Simulation summary

GaAlInP2As (space group #8) by DFT-PBE (remark: doubtful: it includes the strain energy of another functional's geometry) → energy of mixing ΔE_mix (reference states: GaAl2P2As and GaIn2P2As, both in space group Cm) 11.41 meV atom⁻¹